Task: estimate the harmonic transition-state theory on r²SCAN+rVV10//rev-vdW-DF2 result for the elementary step CH2NC(CH3)NC* + O* → CHNC(CH3)NC* + OH* on Ru(0001) (remark: the same calculation in rev-vdW-DF2 missed its lab check on barriers).
Answer: common logarithm of the rate constant of the forward reaction in s⁻¹ per site, at 200 °C and unit coverages -1.1, common logarithm of the rate constant of the forward reaction in s⁻¹ per site, at 300 °C and unit coverages 1.4, common logarithm of the rate constant of the forward reaction in s⁻¹ per site, at 400 °C and unit coverages 3.1 and log10 of the reverse rate constant in s⁻¹ at 300 °C, per site at unit coverages 4.4

Task: estimate the harmonic transition-state theory on RPBE//rev-vdW-DF2 result for the reaction Co(cyclo[CCHCHCHCH])(Cp)* → Co(Cp)* + cyclo[CCHCHCHCH]* on Co(0001) (remark: the saddle has no imaginary mode on a rigid slab).
Answer: log₁₀ of the forward rate constant kf (s⁻¹) at 200 °C 6.1, log₁₀ of the forward rate constant kf (s⁻¹) at 300 °C 7.4, log₁₀ of the forward rate constant kf (s⁻¹) at 400 °C 8.3 and log10 of the reverse rate constant in s⁻¹ at 300 °C, per site at unit coverages 10.6

Q: What does harmonic transition-state theory on optB88-vdW//rev-vdW-DF2 give for the reaction Al(CH3CH(CH2)CH3)2(Cp)* → Al(CH3CH(CH2)CH3)2* + (Cp)* on Al-terminated RuAl(100) (remark: the same calculation in rev-vdW-DF2 missed its lab check on barriers; no saddle, and the path may rise further)?
A: The log₁₀ of the forward rate constant kf (s⁻¹) at 200 °C is 11.6, the log₁₀ of the forward rate constant kf (s⁻¹) at 300 °C is 11.7, the log₁₀ of the forward rate constant kf (s⁻¹) at 400 °C is 11.8, the log10 of the reverse rate constant in s⁻¹ at 300 °C, per site at unit coverages is 10.5 and the log10 of the reactive sticking probability at 300 °C is 0.0.

Q: What does harmonic transition-state theory on rev-vdW-DF2 give for the reaction Pt(MeCp)(CH3)* → Pt(MeCp)* + CH3* on Pt(111) (remark: this method missed its lab check on barriers)?
A: The log₁₀ of the forward rate constant kf (s⁻¹) at 200 °C is 6.9, the log₁₀ of the forward rate constant kf (s⁻¹) at 300 °C is 8.0, the log₁₀ of the forward rate constant kf (s⁻¹) at 400 °C is 8.7 and the log10 of the reverse rate constant in s⁻¹ at 300 °C, per site at unit coverages is 6.0.

Q: What does harmonic transition-state theory on rev-vdW-DF2 give for the reaction RhCl3* + H* → RhCl2* + HCl* on Rh(111) (remark: this method missed its lab check on barriers; only an estimate, as no saddle converged)?
A: The common logarithm of the rate constant of the forward reaction in s⁻¹ per site, at 200 °C and unit coverages is 0.0, the common logarithm of the rate constant of the forward reaction in s⁻¹ per site, at 300 °C and unit coverages is 2.4, the common logarithm of the rate constant of the forward reaction in s⁻¹ per site, at 400 °C and unit coverages is 4.1 and the log10 of the reverse rate constant in s⁻¹ at 300 °C, per site at unit coverages is 11.7.

Task: estimate the harmonic transition-state theory on r²SCAN+rVV10//rev-vdW-DF2 result for the splitting of SiBr2N(CH3)2* into N(CH3)2* and SiBr2* on the silicon-terminated (021) face of ZrSi2 (c the shortest axis, b the longest) (remark: the same calculation in rev-vdW-DF2 missed its lab check on barriers).
Answer: log₁₀ of the forward rate constant kf (s⁻¹) at 200 °C 5.4, log₁₀ of the forward rate constant kf (s⁻¹) at 300 °C 6.6, log₁₀ of the forward rate constant kf (s⁻¹) at 400 °C 7.4 and log10 of the reverse rate constant in s⁻¹ at 300 °C, per site at unit coverages 1.7

Task: estimate the harmonic transition-state theory on optB88-vdW//rev-vdW-DF2 result for cleavage of hydrogen from surface-bound CH3CH2C, with CH3CHC and H both staying adsorbed, on Al3Ti(110) terminated by aluminum (remark: the same calculation in rev-vdW-DF2 missed its lab check on barriers).
Answer: log₁₀ of the forward rate constant kf (s⁻¹) at 200 °C 7.4, log₁₀ of the forward rate constant kf (s⁻¹) at 300 °C 8.3, log₁₀ of the forward rate constant kf (s⁻¹) at 400 °C 8.9 and log10 of the reverse rate constant in s⁻¹ at 300 °C, per site at unit coverages 10.0

Task: estimate the harmonic transition-state theory on rev-vdW-DF2 result for the reaction Cu(vtms)* → Cu* + vtms* on Al-terminated θ-CuAl2(001) (vtms: vinyltrimethylsilane, SiC5H12) (remark: this method missed its lab check on barriers; the saddle has no imaginary mode on a rigid slab; the surface itself rearranges).
Answer: log₁₀ of the forward rate constant kf (s⁻¹) at 200 °C 8.6, log₁₀ of the forward rate constant kf (s⁻¹) at 300 °C 9.1 and log₁₀ of the forward rate constant kf (s⁻¹) at 400 °C 9.5

Q: What does harmonic transition-state theory on optB88-vdW//rev-vdW-DF2 give for MoO(acac)* → Mo(acac)* + O* on the Mo(110) surface (acac: acetylacetonate) (remark: the same calculation in rev-vdW-DF2 missed its lab check on barriers; the barrier may be far too high, as the path may not begin at the reactant's lowest pose)?
A: The log₁₀ of the forward rate constant kf (s⁻¹) at 200 °C is 1.8, the log₁₀ of the forward rate constant kf (s⁻¹) at 300 °C is 3.7, the log₁₀ of the forward rate constant kf (s⁻¹) at 400 °C is 5.1 and the log10 of the reverse rate constant in s⁻¹ at 300 °C, per site at unit coverages is 5.5.

Task: estimate the harmonic transition-state theory on rev-vdW-DF2 result for the dissociation of adsorbed SiBrN(CH3)2 into adsorbed N(CH3)2 and SiBr on the Si-terminated (112) surface of tetragonal MoSi2 (remark: this method missed its lab check on barriers).
Answer: log₁₀ of the forward rate constant kf (s⁻¹) at 200 °C 12.3, log₁₀ of the forward rate constant kf (s⁻¹) at 300 °C 12.4 and log₁₀ of the forward rate constant kf (s⁻¹) at 400 °C 12.5

Q: What does harmonic transition-state theory on rev-vdW-DF2 give for *Mo(NH)I2 → *Mo(HI)NI on β-Mo2N(001) (Mo/N termination) (remark: this method missed its lab check on barriers; the program warned about an electronic state; only an estimate, as no saddle converged; a reactant or product has no intact minimum)?
A: The log₁₀ of the forward rate constant kf (s⁻¹) at 200 °C is -11.7, the log₁₀ of the forward rate constant kf (s⁻¹) at 300 °C is -7.2 and the log₁₀ of the forward rate constant kf (s⁻¹) at 400 °C is -4.1.

Q: What does harmonic transition-state theory on r²SCAN+rVV10//rev-vdW-DF2 give for CHCCHCC* dissociation into CHCC* and CHC* on the Al/Ir-terminated IrAl(110) surface (remark: the same calculation in rev-vdW-DF2 missed its lab check on barriers)?
A: The log₁₀ of the forward rate constant kf (s⁻¹) at 200 °C is -10.2, the log₁₀ of the forward rate constant kf (s⁻¹) at 300 °C is -6.1, the log₁₀ of the forward rate constant kf (s⁻¹) at 400 °C is -3.2 and the log10 of the reverse rate constant in s⁻¹ at 300 °C, per site at unit coverages is 2.4.

Task: estimate the harmonic transition-state theory on RPBE//rev-vdW-DF2 result for the reaction AlH(N(CH3)3)* → AlH* + N(CH3)3* on Al/Ni-terminated NiAl(110).
Answer: log₁₀ of the forward rate constant kf (s⁻¹) at 200 °C 8.6, log₁₀ of the forward rate constant kf (s⁻¹) at 300 °C 9.4, log₁₀ of the forward rate constant kf (s⁻¹) at 400 °C 10.0 and log10 of the reverse rate constant in s⁻¹ at 300 °C, per site at unit coverages 11.3

Task: estimate the harmonic transition-state theory on rev-vdW-DF2 result for the surface dissociation step RhI2* + * → RhI* + I* on Al/Rh-terminated RhAl(110) (remark: this method missed its lab check on barriers).
Answer: log₁₀ of the forward rate constant kf (s⁻¹) at 200 °C 6.6, log₁₀ of the forward rate constant kf (s⁻¹) at 300 °C 7.6, log₁₀ of the forward rate constant kf (s⁻¹) at 400 °C 8.4 and log10 of the reverse rate constant in s⁻¹ at 300 °C, per site at unit coverages 9.8

Q: What does harmonic transition-state theory on optB88-vdW//rev-vdW-DF2 give for the surface reaction SiI3N(C(CH3)(NCH3))(CH3)(ads) → Me-amd(ads) + SiI3(ads) on IrSi(011) (Si termination, b < a < c) (Me-amd: N,N'-dimethylacetamidinate) (remark: the same calculation in rev-vdW-DF2 missed its lab check on barriers; a lower, chelated state may have been missed; the path may rise further; a lower path, on which other bonds change too, may exist; only an estimate, as no saddle converged; further bonds break past the saddle)?
A: The log₁₀ of the forward rate constant kf (s⁻¹) at 200 °C is 6.2, the log₁₀ of the forward rate constant kf (s⁻¹) at 300 °C is 7.3 and the log₁₀ of the forward rate constant kf (s⁻¹) at 400 °C is 8.1.

Task: estimate the harmonic transition-state theory on RPBE//rev-vdW-DF2 result for the reaction Sc(CH3)Cp2* + H* → ScCp2* + CH4* on Al/Sc-terminated Al3Sc(111) (remark: the barrier may be far too high, as the path may not begin at the reactant's lowest pose).
Answer: common logarithm of the rate constant of the forward reaction in s⁻¹ per site, at 200 °C and unit coverages 4.8, common logarithm of the rate constant of the forward reaction in s⁻¹ per site, at 300 °C and unit coverages 6.5, common logarithm of the rate constant of the forward reaction in s⁻¹ per site, at 400 °C and unit coverages 7.6 and log10 of the reverse rate constant in s⁻¹ at 300 °C, per site at unit coverages -1.1

Q: What does harmonic transition-state theory on optB88-vdW//rev-vdW-DF2 give for SiI(a) → I(a) + Si(a) on the NbSi2(10-12) surface terminated by Si (remark: the same calculation in rev-vdW-DF2 missed its lab check on barriers; a pose with a barely broken bond is lower; the saddle is mainly another motion than the bond's breaking)?
A: The log₁₀ of the forward rate constant kf (s⁻¹) at 200 °C is 7.6, the log₁₀ of the forward rate constant kf (s⁻¹) at 300 °C is 8.5 and the log₁₀ of the forward rate constant kf (s⁻¹) at 400 °C is 9.0.

Task: estimate the harmonic transition-state theory on RPBE//rev-vdW-DF2 result for the reaction cyclo[C(CH2CH3)(O)CHCHCHCH]* → CH3CH2C(O)CHCHCHCH* on Ni(111).
Answer: log₁₀ of the forward rate constant kf (s⁻¹) at 200 °C 5.8, log₁₀ of the forward rate constant kf (s⁻¹) at 300 °C 7.1, log₁₀ of the forward rate constant kf (s⁻¹) at 400 °C 8.0 and log10 kb(300 °C) in s⁻¹, backward reaction 5.1

Task: estimate the harmonic transition-state theory on rev-vdW-DF2 result for the reaction NH3* → NH2* + H* on Hf/N-terminated HfN(100) (remark: this method missed its lab check on barriers; the program warned about an electronic state).
Answer: log₁₀ of the forward rate constant kf (s⁻¹) at 200 °C 2.7, log₁₀ of the forward rate constant kf (s⁻¹) at 300 °C 4.3, log₁₀ of the forward rate constant kf (s⁻¹) at 400 °C 5.4, log10 of the reverse rate constant in s⁻¹ at 300 °C, per site at unit coverages 0.3 and log10 of the reactive sticking probability at 300 °C -2.0

Task: estimate the harmonic transition-state theory on RPBE//rev-vdW-DF2 result for the AlH2F* → AlH2* + F* step on the Al-terminated γ-TiAl(110) slab (remark: a bond is so stretched that an adsorbate may be little more than its pieces).
Answer: log₁₀ of the forward rate constant kf (s⁻¹) at 200 °C 7.5, log₁₀ of the forward rate constant kf (s⁻¹) at 300 °C 8.5 and log₁₀ of the forward rate constant kf (s⁻¹) at 400 °C 9.2

Task: estimate the harmonic transition-state theory on r²SCAN+rVV10//rev-vdW-DF2 result for the reaction C2H5* → CH3* + CH2* on Si-terminated Mo3Si(110) (remark: the same calculation in rev-vdW-DF2 missed its lab check on barriers).
Answer: log₁₀ of the forward rate constant kf (s⁻¹) at 200 °C -8.4, log₁₀ of the forward rate constant kf (s⁻¹) at 300 °C -4.9, log₁₀ of the forward rate constant kf (s⁻¹) at 400 °C -2.3 and log10 of the reverse rate constant in s⁻¹ at 300 °C, per site at unit coverages -3.3

Q: What does harmonic transition-state theory on RPBE//rev-vdW-DF2 give for cleavage of oxygen from surface-bound HCHO, with CH2 and O both staying adsorbed, on Al3Ta(110) terminated by aluminum?
A: The log₁₀ of the forward rate constant kf (s⁻¹) at 200 °C is 10.9, the log₁₀ of the forward rate constant kf (s⁻¹) at 300 °C is 11.3, the log₁₀ of the forward rate constant kf (s⁻¹) at 400 °C is 11.6, the log10 of the reverse rate constant in s⁻¹ at 300 °C, per site at unit coverages is -2.2 and the log10 of the reactive sticking probability at 300 °C is -0.1.

Q: What does harmonic transition-state theory on RPBE//rev-vdW-DF2 give for the SiHCl2* → SiHCl* + Cl* step on the Ni-terminated δ-Ni2Si(100) slab (axes b < a < c)?
A: The log₁₀ of the forward rate constant kf (s⁻¹) at 200 °C is 10.5, the log₁₀ of the forward rate constant kf (s⁻¹) at 300 °C is 10.9, the log₁₀ of the forward rate constant kf (s⁻¹) at 400 °C is 11.2 and the log10 of the reverse rate constant in s⁻¹ at 300 °C, per site at unit coverages is 10.0.

Q: What does harmonic transition-state theory on r²SCAN+rVV10//rev-vdW-DF2 give for the reaction Si2Cl6* → 2 SiCl3* on Ni/Si-terminated NiSi(111) precovered with 2.6 Si per nm² (1.16 nm² cell) (remark: the same calculation in rev-vdW-DF2 missed its lab check on clean surfaces' barriers; only an estimate, as no saddle converged; may be too fast, as any rise to the separated fragments isn't counted)?
A: The log₁₀ of the forward rate constant kf (s⁻¹) at 200 °C is -1.1, the log₁₀ of the forward rate constant kf (s⁻¹) at 300 °C is 1.4, the log₁₀ of the forward rate constant kf (s⁻¹) at 400 °C is 3.2 and the log10 of the reactive sticking probability at 300 °C is -11.1.